compound; case; functional; remark; segregation energy from its most stable site in bulk Cu (negative if bound) (most stable site) [eV]
B impurity at the Σ27 (115)/[1-10] symmetric tilt grain boundary in fcc Cu; 1.0 solute atoms/nm²; PBEsol; "the same calculation in r2SCAN missed its lab check; may depend on the cell's size"; -1.04